compound, space group, method, result
cubic holmium nickel silicide (Ho₃Ni₆Si₂), #229, DFT-r2SCAN, ρ 9.19 g cm⁻³; E_compound − E_competing phases -14 meV/atom; DOS at the Fermi level 0.25 per eV per atom
tetragonal La₆Co₁₃Bi intermetallic, #140, DFT-r2SCAN, ρ 7.84 g cm⁻³; E_compound − E_competing phases 19 meV/atom; cohesive energy Ec 4.52 eV/atom; DOS at the Fermi level 0.70 per eV per atom